DFT results

Calculations on orthorhombic Ga1 N1 O2 Zn2 (Cmc2₁, #36) with DFT (r2SCAN) yield a shear elastic modulus of 63 GPa and a modulus of elasticity of 167 GPa.
With DFT (r2SCAN), we obtain for Sr2NbN3 (C2/c) a shear elastic modulus of 41 GPa and a modulus of elasticity of 104 GPa.